Computed values

r²SCAN+SOC gives Zr2GaB (R-3m) (+0.5% biaxial strain in the (11-20) plane) a calculated band gap of 0.00 eV.
HSE06 predicts that Cd2Zn3S4Te (R3m) (on the lattice of Mg2Zn3S4Te) has a calculated band gap of 0.56 eV.